Calculated properties

Within DFT-PBEsol, VMnIrPt [Pmmm, #47] (remark: doubtful) is found to have an E_form of -0.45 eV per atom.

MnW3V8 [P-4m2, #115] was studied in SevenNet-0 (machine-learned potential), where its E_form equals -0.04 eV per atom.